Computed values

With GGA-PBEsol, we obtain for the ScSeS (110) surface [C2/m] (14.5-Å-thick slab) an ionization potential of 4.26 eV.
Calculations on an ultrathin sheet of Tl2O (thallium oxide) [R-3m] (2 ML) with DFT-LDA yield an ionization potential of 4.92 eV.
Calculations on a sheet of 1T-HfS2 [P-3m1] (2 layers) with r²SCAN+D3(BJ) yield an ionization potential of 6.69 eV.
With GGA-PBEsol, we obtain for the Sn2Ge3C (11-20) surface [P3m1] (3.9-Å-thick slab) an ionization potential of 4.59 eV.
With HLE17, we obtain for a sheet of ZrSn3S7Se [Pm] (1 layer) an ionization potential of 7.78 eV.
Calculations on an As_Sb⁰ center in a sheet of SbAsO3 (30 atoms/cell) with GGA-PBEsol (remark: doubtful) yield an ionization potential of 6.06 eV.
Calculations on the (100) surface of Bi2O2S [Pnnm] (7.6 Å film) with HSE yield an ionization potential of 5.43 eV.
Calculations on the (100) surface of Pb4STe3 [C2/m] (21.8 Å film) with HSE06@PBE yield an ionization potential of 5.32 eV.
Calculations on the (010) surface plane of CdZn4Te5 (cadmium zinc telluride) [Cm] (4.3-Å-thick slab) with sX-LDA yield an ionization potential of 6.03 eV.
With HSEsol, we obtain for an ultrathin sheet of AsP5 (remark: doubtful) an ionization potential of 5.40 eV.
Calculations on the (100) surface plane of CaTl2Br4 (calcium thallium bromide) [C2/m] (12.2-Å-thick slab) with DFT-LDA yield an ionization potential of 6.46 eV.
With TASK, we obtain for the (100) surface plane of La2WO6 (lanthanum tungsten oxide) [Pmn2_1] (11.0-Å-thick slab) an ionization potential of 7.13 eV.